Compound & Space group & Case & Theory & Remark & Result & experimental value \\
\hline
tetragonal perovskite SrHfO$_3$ & - & -0.75% biaxial strain parallel to (110) & DFT (r2SCAN) & - & static dielectric constant ε$_0$ 34.0 & unstrained SrHfO3 (Pnma): static permittivity 31 (ceramic, at 1 MHz) \\
MgBeZn$_2$Te$_4$ & P3m1 & - & DFT (r2SCAN) & - & volume 28.3 Å3/atom & - \\
In$_2$AlGaP$_3$As & Cm & +1% biaxial strain parallel to (010) & GFN1-xTB (tight binding) & - & strain energy E$_s$ 1.745 meV/atom; mean in-plane normal stress in the tension-positive convention 1.191 GPa & - \\
Al$_2$PbBr$_6$ & R3 & - & rVV10 & - & hole effective mass m$_h$* harmonically averaged over directions 1.197 m₀; polycrystalline shear modulus in the Voigt-Reuss-Hill approximation 5.72 GPa; isotropic Young's modulus in the Voigt–Reuss–Hill (VRH) scheme 14.88 GPa; elastic stiffness coefficient c$_{11}$ 23.73 GPa; elastic stiffness coefficient c$_{12}$ 8.57 GPa & - \\
Sc2PbSnO6 & R3 & - & DFT (r2SCAN) & - & electron effective mass m* 0.77 m₀ & - \\
ordered In$_{0.75}$Ga$_{0.25}$Sb & P$\bar{4}$m2 & - & vdW-DF2 & - & ΔE$_f$ -0.14 eV per atom & - \\
ordered Ba$_{0.25}$Ca$_{0.75}$Ge$_2$ & R32 & - & r²SCAN+rVV10+SOC & - & volume 24.4 Å3/atom & - \\
CuAl2BiSe2 & I-4m2 & - & hybrid DFT (HSE06) & - & calculated E$_g$^dir 0.639 eV & - \\
Na$_2$HgSnS$_3$Te & Cm & - & r²SCAN50 & - & calculated band gap 4.01 eV & - \\
SrLa2AlN & P4/mmm & - & MACE-MPA-0 (machine-learned potential) & - & ΔE$_f$ -0.66 eV per atom & - \\
RbSrIrH$_6$ & F$\bar{4}$3m & - & DFT (r2SCAN) & - & lowest optical phonon frequency at Γ (imaginary shown as negative) 94.73 cm-1; orientationally averaged electronic relative permittivity ε$_r$,∞ 3.299; static refractive index n(0) averaged over directions 1.816; linear birefringence (e-ray index minus o-ray index) 0.000 & - \\
MoFeCoSi & F$\bar{4}$3m & - & BEEF-vdW & - & elastic stiffness coefficient c$_{12}$ 200.5 GPa; elastic stiffness coefficient c$_{44}$ 105.9 GPa; largest atomic spin magnetic moment 1.252 μB; Poisson's ratio (Hill) 0.352; polycrystalline P-wave velocity 6.402 km/s; polycrystalline transverse sound velocity 3.057 km/s & - \\
ScCo$_4$Au & F$\bar{4}$3m & - & DFT (PBEsol) & doubtful & average DOS within approximately ±0.2 eV of the Fermi level 1.299 states/eV per atom & - \\
HfAlC$_2$ & P4/mmm & - & DFT (LDA) & - & volume 11.0 Å3/atom & - \\
Ba2InRh3O8 & R3m & - & hybrid DFT (HSE06) & - & density 6.535 g cm⁻³; ⟨d$_{NN}$⟩ 2.125 Å; lattice parameter a 6.312 Å; unit-cell parameter c 18.25 Å; average bond length from Ba to its 4 closest atoms 2.583 Å & - \\
Cd2SnO4 & C2/m & - & SevenNet-l3i5+D3(BJ) (machine-learned potential) & - & polycrystalline shear modulus in the Voigt-Reuss-Hill approximation 26.85 GPa; isotropic Young's modulus in the Voigt–Reuss–Hill (VRH) scheme 73.77 GPa; Poisson's ratio (Hill) 0.374; polycrystalline P-wave velocity 4.321 km/s; polycrystalline transverse sound velocity 1.941 km/s; Debye temperature from elastic constants 273.3 K & - \\
Ba$_3$Mg$_4$O$_7$ & Immm & - & DFT (r2SCAN) & - & volume 16.7 Å3/atom & - \\
AlZr$_3$ & P$\bar{6}$m2 & - & PET-OMat-S (machine-learned potential) & - & ΔE$_f$ -0.11 eV per atom & - \\
YSc$_4$GaN$_6$ & P$\bar{3}$m1 & - & DFT (r2SCAN) & - & bulk elastic modulus 204 GPa & - \\
VCrTi$_2$Ta$_2$C$_6$ & C2 & - & AM05 & doubtful: it includes the strain energy of another functional's geometry & mixing enthalpy with respect to Imm2 VTiTaC$_3$ and Imm2 CrTiTaC$_3$ 2.200 meV/atom & - \\
HgZnSe2 & Pna21 & - & DFT (PBEsol) & - & volume 25.3 Å3/atom & - \\
ScCuS$_2$ & R$\bar{3}$m & - & r²SCAN+D3(BJ) & - & orientationally averaged electronic relative permittivity ε$_r$,∞ 6.644; static refractive index n(0) averaged over directions 2.578; linear birefringence (e-ray index minus o-ray index) 0.139 & - \\
RbAgSi$_2$ & P4/mmm & - & DFT (PBEsol) & without LO-TO splitting & highest Γ-point phonon frequency 682 cm-1 & - \\
BeTe & P$\bar{3}$m1 & - & HSE06+D3(BJ) & - & calculated band gap 2.58 eV & BeTe (zinc blende, F-43m): band gap 2.8 eV (300 K, indirect, optical reflection) \\
Rh$_2$LiSi$_2$ & P4/mbm & using the Rh$_2$PdSi$_2$ cell parameters & DFT (PBEsol) & - & electron mean free path (EMFP) at 300 K 8.504 nm & - \\
Cr$_2$Mn$_3$Al & P4/mmm & +1.5% biaxial strain parallel to (001) & DFT (LDA) & - & volume 11.0 Å3/atom & - \\
HfZrTiSe$_6$ & P312 & under an applied pressure of 1.5 GPa & rVV10 & - & average DOS within approximately ±0.2 eV of the Fermi level 0.189 states/eV per atom & - \\
Cu$_2$HgSiSTeSe$_2$ & Cm & - & hybrid DFT (HSE06) & - & volume 23.1 Å3/atom & - \\
CsRbCd$_2$P$_2$ & P4mm & - & PET-MAD-S 1.6+D3(BJ) (machine-learned potential) & - & elastic stiffness coefficient c$_{44}$ 13.67 GPa; Poisson's ratio (Hill) 0.243; polycrystalline P-wave velocity 3.217 km/s; polycrystalline transverse sound velocity 1.874 km/s; Debye temperature from elastic constants 204.0 K & - \\
AgAl3Bi2Te2 & P-4m2 & - & hybrid DFT (HSE06) & - & calculated band gap 0.70 eV & - \\
SnPtS$_4$ & P$\bar{3}$m1 & under an applied pressure of 2 GPa & optB88-vdW & - & calculated band gap 0.61 eV & - \\
AgP$_3$O$_6$ & P2/m & - & DFT (PBEsol) & - & volume 14.2 Å3/atom & - \\